compound  space group  theory  remark  formation energy [eV/atom]
LiZnC₁₂  P6/mmm, no. 191  LDA  doubtful: it includes the strain energy of another functional's geometry  0.11
CdZnNCl  P3m1, no. 156  PBE+D3(BJ)  -  -0.11